PdBaO2 (P4/mmm) by r2SCAN -> quadrupole coupling size (O) 10.2 MHz, highest NQR line (O) 3.05 MHz
Na2Cr(CO3)(PO4) (P21/m) by r²SCAN+U -> quadrupole coupling size (Cr) 1.57 MHz, highest NQR line (Cr) 0.792 MHz, field gradient Vzz (C) 2.88 ×10²¹ V/m², field gradient's asymmetry (C) 0.42, field gradient Vzz (P) -1.08 ×10²¹ V/m², field gradient's asymmetry (P) 0.35
BaSrRhAs (Amm2) by r²SCAN+rVV10 -> quadrupole coupling size (As) 45.6 MHz, highest NQR line (As) 23.0 MHz
Zn2TiSc (P4/mmm) by r2SCAN -> quadrupole coupling size (Ti) 10.1 MHz, highest NQR line (Ti) 2.17 MHz, field gradient Vzz (Zn) -1.21 ×10²¹ V/m², field gradient's asymmetry (Zn) 0.31, quadrupole coupling size (Zn) 3.56 MHz, highest NQR line (Zn) 1.05 MHz
Cr6CaS8 (R-3) by r2SCAN -> quadrupole coupling size (Cr) 7.36 MHz, highest NQR line (Cr) 4.08 MHz
sodium lutetium germanate (Pnma) by r2SCAN -> quadrupole coupling size (Lu) 1418 MHz, highest NQR line (Lu) 292 MHz, field gradient Vzz (Ge) 6.17 ×10²¹ V/m², field gradient's asymmetry (Ge) 0.93, quadrupole coupling size (Ge) 29.3 MHz, highest NQR line (Ge) 4.52 MHz
TiZn2Al (P4/mmm) by r2SCAN -> quadrupole coupling size (Zn) 12.9 MHz, highest NQR line (Zn) 3.82 MHz, field gradient Vzz (Al) 2.66 ×10²¹ V/m², field gradient's asymmetry (Al) 0.00, quadrupole coupling size (Al) 9.42 MHz, highest NQR line (Al) 2.83 MHz
NiCaBa (P21/m) by r²SCAN+rVV10 -> quadrupole coupling size (Ca) 2.22 MHz, highest NQR line (Ca) 0.428 MHz, field gradient Vzz (Ni) 3.09 ×10²¹ V/m², field gradient's asymmetry (Ni) 0.19, quadrupole coupling size (Ni) 12.1 MHz, highest NQR line (Ni) 6.10 MHz
Ni4La2SbP3 (P-4m2) by r2SCAN -> quadrupole coupling size (Sb) 341 MHz, highest NQR line (Sb) 102 MHz
CoCa2B10 (Pbam) by r2SCAN -> quadrupole coupling size (Co) 106 MHz, highest NQR line (Co) 22.7 MHz
ZrMnAl (Imma) by r2SCAN -> quadrupole coupling size (Mn) 19.8 MHz, highest NQR line (Mn) 5.44 MHz, field gradient Vzz (Al) -1.30 ×10²¹ V/m², field gradient's asymmetry (Al) 0.72, quadrupole coupling size (Al) 4.62 MHz, highest NQR line (Al) 1.28 MHz
U2BaRb2S7 (I4/mmm) by r²SCAN+rVV10 -> quadrupole coupling size (Ba) 2.54 MHz, highest NQR line (Ba) 1.27 MHz
Ga4Pd2MgSr (R-3m) by r2SCAN -> quadrupole coupling size (Mg) 1.90 MHz, highest NQR line (Mg) 0.569 MHz, field gradient Vzz (Pd) 4.34 ×10²¹ V/m², field gradient's asymmetry (Pd) 0.00, quadrupole coupling size (Pd) 69.3 MHz, highest NQR line (Pd) 20.8 MHz
GaNi4Mn3 (I4/mmm) by r2SCAN -> quadrupole coupling size (Ga) 4.63 MHz, highest NQR line (Ga) 2.31 MHz
BiK2SbS4 (P2/m) by r²SCAN+rVV10 -> quadrupole coupling size (Sb) 15.6 MHz, highest NQR line (Sb) 4.63 MHz
GaCuCaGe2 (I-4m2) by r2SCAN -> quadrupole coupling size (Cu) 11.2 MHz, highest NQR line (Cu) 5.59 MHz, field gradient Vzz (Ga) -4.47 ×10²¹ V/m², field gradient's asymmetry (Ga) 0.00, quadrupole coupling size (Ga) 18.5 MHz, highest NQR line (Ga) 9.23 MHz